Calculated properties

[DFT (LDA)] BaINaO6Sr (F-43m, No. 216): orientationally averaged electronic relative permittivity εr,∞ = 3.598, n∞ (orientational average) = 1.897, birefringence (ne − no) = 0.000
[DFT-PBEsol] BrCs2F2I3 (I4mm, No. 107): orientationally averaged electronic relative permittivity εr,∞ = 3.560, n∞ (orientational average) = 1.887
[DFT-PBEsol] F6GaHgTl (P312, No. 149): orientationally averaged electronic relative permittivity εr,∞ = 2.733, n∞ (orientational average) = 1.653
[r2SCAN+D3(BJ)] BaO4Sn3 (P-62c, No. 190): orientationally averaged electronic relative permittivity εr,∞ = 5.625, n∞ (orientational average) = 2.372